First-principles data

## Ba10Ru6O31 (P31m)
r2SCAN results
formation energy per atom: -1.93 eV atom⁻¹

## CuBeSi3 (R3m)
r2SCAN results
formation energy per atom: 0.06 eV atom⁻¹

## zinc-blende BeO
r2SCAN+rVV10 results
formation energy per atom: -3.02 eV atom⁻¹
measured: BeO (wurtzite, P63mc): formation enthalpy = -609.6 kJ/mol (298 K)

## YRhSn (P-62m)
r2SCAN results
formation energy per atom: -0.95 eV atom⁻¹

## ordered Ba0.25Ca0.75Se (R-3m)
r2SCAN+rVV10 results
formation energy per atom: -2.32 eV atom⁻¹

## Lu2Bi2Ti3O12 (P2_1/c)
r2SCAN+U results
formation energy per atom: -3.01 eV atom⁻¹

## KNaZn2As2 (P-3m1)
r2SCAN+rVV10 results
formation energy per atom: -0.56 eV atom⁻¹

## Y2HPO2 (Cmcm)
r2SCAN+D4 results
formation energy per atom: -2.56 eV atom⁻¹

## Sc6SeO12 (R-3)
HSE06 results
formation energy per atom: -3.08 eV atom⁻¹

## CeC (P6_3mc), nonmagnetic calculation
r2SCAN results
formation energy per atom: -0.10 eV atom⁻¹

## ZnAlON (Pmc21)
r2SCANh results
formation energy per atom: -1.72 eV atom⁻¹

## Pb2GeO6 (P321)
r2SCAN results
formation energy per atom: -1.25 eV atom⁻¹